Computed values

TASK on r2SCAN geometries run on SnO2 (space group P42/mnm) with 3.12% of the Sn atoms replaced by Ge (8.6×10²⁰ cm⁻³), non-SOC calculation, ordered array of neutral impurities, host at its undoped r2SCAN lattice constants (remark: not checked against measurements) finished: ratio of free-carrier concentration in the host bands to dopant concentration = 0.00
LAK on r2SCAN geometries run on 4H-SiC (P63mc) with N on 2.08% of the Si sites (1.0×10²¹ cm⁻³), periodic array of neutral dopants, site beside 4 C (hexagonal), at the undoped r2SCAN lattice, site symmetry 3m, no spin-orbit coupling (remark: not checked against measurements; another form is close in energy, and other methods may prefer it; one dopant per cell can't show mixed charge states) finished: ratio of free-carrier concentration in the host bands to dopant concentration = 0.00